{"formula": "Ru", "sg": "P63/mmc", "case": "step along [-12-10] on the (10-10) surface, unreconstructed, one layer high", "xc": "RPBE on rescaled PBEsol geometries", "remark": "not checked against measurements; not resolved from the numerical error", "inverse-square step repulsion constant A (A/w² contribution to the step energy per length at separation w) [meV Å]": 416}
{"formula": "Cu", "sg": "Fm-3m, no. 225", "case": "open [11-2] step on the (111) surface, single-layer height, without reconstruction", "xc": "PBEsol", "remark": "not checked against measurements; fitted to a few narrow terraces", "inverse-square step repulsion constant A (A/w² contribution to the step energy per length at separation w) [meV Å]": 144}